* Fe₂Y (Fd3̄m, No. 227): SevenNet-0 (machine-learned potential) ΔHf -0.14 eV per atom
* hexagonal Na3Bi (P63/mmc): PET-OMat-S (machine-learned potential) ΔHf -0.37 eV per atom [expt.: formation enthalpy = -0.494 eV/atom]
* Al₃Zr₂C₄ (P6₃/mmc, No. 194): r²SCAN ΔHf -0.67 eV per atom
* Al₃Fe₂Cr (R32, No. 155): PBE ΔHf -0.13 eV per atom
* Sn₂SbAuTe₅ (P3m1, No. 156): PBE ΔHf -0.13 eV per atom
* GeO (Cmce, No. 64): SCAN (remark: doubtful: it includes the strain energy of another functional's geometry) ΔHf -1.04 eV per atom [expt.: GeO (phase not stated): formation enthalpy = -262 kJ/mol (298 K)]
* Sn₂CuAu (Pnnm, No. 58): WC ΔHf -0.05 eV per atom
* Ga₃Zr (I4/mmm, No. 139): PET-MAD-S 1.6 (machine-learned potential) ΔHf -0.52 eV per atom